When TaW$_3$S$_5$Se$_3$ (space group P3m1) is calculated with SOGGA, the density of states within about 0.4 eV of the Fermi level is 0.193 states/eV per atom. We ran GGA-PBEsol on Bi substituting for Ti (site 2 of 3) in Ti2CrN3 (space group C2/m) (8.33% Bi) and found that its density of states within about 0.4 eV of the Fermi level is 0.385 states/eV per atom, its spin polarisation near the Fermi level is -23.78 %, its net spin moment of the cell is 9.103 μB and its largest spin moment on one atom is 1.799 μB. We ran HSE12s on Sb$_{\mathrm{Ge}}$ in A15 Mo$_3$Ge (1 in 8) and found that its density of states within about 0.4 eV of the Fermi level is 0.410 states/eV per atom. We ran r²SCAN on Mg substituting for Ge (site 2 of 3) in IrGe4 (space group P3121) (1 in 24) and found that its density of states within about 0.4 eV of the Fermi level is 0.260 states/eV per atom. When N$_{\mathrm{O}}$ (site 2 of 4) in InCuGa$_2$O$_4$ (space group P$\bar{1}$) (1 in 16) is calculated with r²SCAN, the density of states within about 0.4 eV of the Fermi level is 0.111 states/eV per atom. When neutral V$_{\mathrm{La}}$ in La$_2$Pd$_4$InSi$_3$ (space group P$\bar{4}$m2) (30-atom cell) is calculated with GGA-PBEsol, the density of states within about 0.4 eV of the Fermi level is 0.562 states/eV per atom. We ran rVV10 on TaN (space group P-62m) and found that its density of states within about 0.4 eV of the Fermi level is 0.101 states/eV per atom. We ran r²SCAN on Pd$_2$Si (space group Fm$\bar{3}$m) and found that its density of states within about 0.4 eV of the Fermi level is 0.464 states/eV per atom. We ran GAM on Sr$_8$Pd$_5$Au (space group I$\bar{4}$) and found that its density of states within about 0.4 eV of the Fermi level is 0.502 states/eV per atom. When Zn$_{\mathrm{Al}}$ (next to 6 Al, 5 Pt and 2 Rh) in RhPt$_3$Al$_4$ (space group R3) (1 in 16) is calculated with HSE, the density of states within about 0.4 eV of the Fermi level is 0.369 states/eV per atom. When Mg substituting for V in VIr3 (space group Pm-3m) (25% Mg) is calculated with AM05, the density of states within about 0.4 eV of the Fermi level is 0.704 states/eV per atom. We ran GGA-PBEsol on Mo$_{\mathrm{Hf}}$ in Hf$_2$PdCu (space group P4/mmm) (1 in 16) and found that its density of states within about 0.4 eV of the Fermi level is 0.824 states/eV per atom.